DFT (r2SCAN) gives tetragonal LaAg5F8 (I-4m2, #119) an energy of formation of -2.08 eV/atom.

hybrid DFT (HSE06) predicts that BaZnSe2 (P42/m) has a volume of 35.7 Å³/atom.

DFT (LDA) gives a Ga atom occupying a Sn lattice site in rhombohedral SnSi3CGe3 (R3m, #160) (1 in 4) a substitution energy of -0.04 eV.

DFT (PBEsol) gives the (110) surface of Zr5RhZn4 (P4/mmm) (7.0 Å film) a density of states within about 0.2 eV of the Fermi level of 1.128 states/eV per atom.

optPBE-vdW gives tetragonal CoNi3 (P4/mmm, #123) a density of states within about 0.2 eV of the Fermi level of 1.165 states/eV per atom, a mean Fermi velocity of 2.882 10⁵ m/s, a spin polarisation near the Fermi level of -71.76 % and a largest spin moment on one atom of 1.667 μB. In the lab, CoNi3 (Fm-3m) shows an ordered moment of 1.9 μB (for Co, neutron diffraction).

hybrid DFT (HSE06) gives a Te atom occupying a S lattice site (site 1 of 2) in rhombohedral Sc8P3S4O (R-3m, #166) (1 in 8) (remark: doubtful: this method may have relaxed the cell to another structure than the given one) a substitution energy of 1.39 eV.

hybrid DFT (HSE06) predicts that a (001) slab of Pb2RuBiO6 (about 8 Å thick (on the ordered crystal's own axes), with Ba for the outermost Pb) has an ionization energy of 3.34 eV.

HSE06+D3(BJ) gives a S atom occupying a Se lattice site (site 1 of 4) in hexagonal In3GaSe4 (P-6m2, #187) (1 in 24) a theoretical widest gap near the Fermi level of 1.219 eV and a theoretical gap between filled and empty levels of 1.219 eV.

hybrid DFT (HSE06) predicts that a neutral Mo vacancy in tetragonal MoCuAl2 (P4/mmm, #123) (32-atom cell, from the pure elements) (remark: doubtful: it includes the strain energy of another functional's geometry) has a defect formation energy of 0.45 eV.

vdW-DF3-opt2 gives a Zn atom occupying a Ga lattice site (site 3 of 3) in monoclinic Ga3Al3P4As2 (Cm, #8) (1 in 9) a theoretical widest gap near the Fermi level of 1.142 eV and a theoretical gap between filled and empty levels of 0.000 eV.

v2-sregTM gives an Ag atom occupying a Mn lattice site in B2 MnPd (Pm-3m, #221) (25% Ag) (remark: not the ground state) a density of states within about 0.4 eV of the Fermi level of 0.393 states/eV per atom, a spin polarisation near the Fermi level of -31.89 %, a net spin moment of the cell of 13.73 μB and a largest spin moment on one atom of 4.039 μB.

DFT (LDA) gives a neutral Zr vacancy (site 2 of 2) in triclinic Zr3TiN4 (P-1, #2) (32-atom cell, from the pure elements) (remark: doubtful: it includes the strain energy of another functional's geometry) a defect formation energy of 3.77 eV.